First-principles data

We ran PET-OMAD-S (machine-learned potential) on Sc2RuCo (space group P4/mmm) and found that its elastic stiffness c44 is 46.20 GPa, its Poisson's ratio from the Hill-averaged bulk and shear moduli is 0.311, its longitudinal sound velocity vl (polycrystalline) is 5.506 km s⁻¹, its S-wave velocity of the polycrystalline material is 2.883 km s⁻¹ and its θD from elastic constants is 387.5 K.
We ran MACE-MPA-0 (machine-learned potential) on Zn5Ag (space group P4/mmm, #123) (remark: doubtful: the cell is unstable against strain in DFT) and found that its elastic stiffness c44 is 11.12 GPa, its Poisson's ratio from the Hill-averaged bulk and shear moduli is 0.391, its longitudinal sound velocity vl (polycrystalline) is 3.381 km s⁻¹, its S-wave velocity of the polycrystalline material is 1.429 km s⁻¹ and its θD from elastic constants is 193.5 K.
When Sc3CoAu2 (space group P4/mmm, #123) is calculated with SevenNet-0 (machine-learned potential), the elastic stiffness c44 is 23.60 GPa, the Poisson's ratio from the Hill-averaged bulk and shear moduli is 0.419, the longitudinal sound velocity vl (polycrystalline) is 3.808 km s⁻¹, the S-wave velocity of the polycrystalline material is 1.424 km s⁻¹ and the θD from elastic constants is 183.0 K.
When Ba2PdAgC (space group P4/mmm, #123) is calculated with MACE-MPA-0 (machine-learned potential), the elastic stiffness c44 is 9.35 GPa, the Poisson's ratio from the Hill-averaged bulk and shear moduli is 0.311, the longitudinal sound velocity vl (polycrystalline) is 3.322 km s⁻¹, the S-wave velocity of the polycrystalline material is 1.738 km s⁻¹ and the θD from elastic constants is 189.3 K.
When MnAg2 (space group P4/nmm) is calculated with SevenNet-l3i5 (machine-learned potential) (remark: not the ground state), the elastic stiffness c44 is 40.52 GPa, the Poisson's ratio from the Hill-averaged bulk and shear moduli is 0.330, the longitudinal sound velocity vl (polycrystalline) is 3.691 km s⁻¹, the S-wave velocity of the polycrystalline material is 1.860 km s⁻¹ and the θD from elastic constants is 239.2 K.
When Zr3PtPd2Al3 (space group P-62m, #189) is calculated with SevenNet-0 (machine-learned potential), the elastic stiffness c44 is 15.53 GPa, the Poisson's ratio from the Hill-averaged bulk and shear moduli is 0.464, the longitudinal sound velocity vl (polycrystalline) is 4.263 km s⁻¹, the S-wave velocity of the polycrystalline material is 1.104 km s⁻¹ and the θD from elastic constants is 143.0 K.
We ran PET-OMat-S (machine-learned potential) on Cd2Be2SeTe3 (space group P3m1) and found that its elastic stiffness c44 is 17.98 GPa, its Poisson's ratio from the Hill-averaged bulk and shear moduli is 0.328, its longitudinal sound velocity vl (polycrystalline) is 3.555 km s⁻¹, its S-wave velocity of the polycrystalline material is 1.800 km s⁻¹ and its θD from elastic constants is 198.5 K.
When In6PAs4Sb (space group P3m1, #156) is calculated with PBEsol, the elastic stiffness c44 is 20.76 GPa, the Poisson's ratio from the Hill-averaged bulk and shear moduli is 0.303, the calculated Vickers hardness (empirical relation) is 3.708 GPa, the longitudinal sound velocity vl (polycrystalline) is 3.973 km s⁻¹, the S-wave velocity of the polycrystalline material is 2.113 km s⁻¹ and the θD from elastic constants is 229.6 K.